Within r²SCAN, an O atom (bonded to 2 Ga and 1 Zn; 3.46 Å from the defect) at interstitial H (charge +1; as a hydroxyl; nearest metals Ga at 2.4 Å, In at 2.7 Å, Ga at 2.8 Å, Zn at 2.9 Å and Ga at 2.9 Å) in amorphous InGaZnO4 with a low mass density of 5.53 g cm⁻³ (remark: such values missed their lab check; a learned potential made the glass) is found to have a NQCC C_Q for ¹⁷O of 4.94 MHz and a η (EFG) of 0.34.